Computed values

compound & method & remark & result \\
\hline
CoAl(110) in contact with Ta$_3$N$_5$(110) & r²SCAN+rVV10 with HSE06 band edges & - & E$_c$ − E$_F$ at the interface 0.23 eV \\
a-Si$_{0.7}$Zr$_{0.3}$O$_2$/Si insulator-semiconductor interface & r²SCAN with hybrid band edges & a learned potential made the glass; this method failed its lab check & conduction band discontinuity (barrier for electrons) 2.273 eV; valence band discontinuity (barrier for holes) 4.801 eV \\
trigonal Ta$_2$C(0001)/half-Heusler ThNiSn(110) stack & r²SCAN+rVV10 with HSE06 band edges & this method failed a lab check: a barrier's change between two metals on one substrate & E$_c$ − E$_F$ at the interface -0.07 eV; E$_F$ − E$_v$ at the interface 0.30 eV \\
trigonal Sb$_2$Te(0001)/trigonal Hf$_2$N$_2$S(0001) stack & r²SCAN+rVV10 with HSE06 band edges & this method failed a lab check: a barrier's change between two metals on one substrate & E$_c$ − E$_F$ at the interface 0.13 eV; E$_F$ − E$_v$ at the interface 1.62 eV \\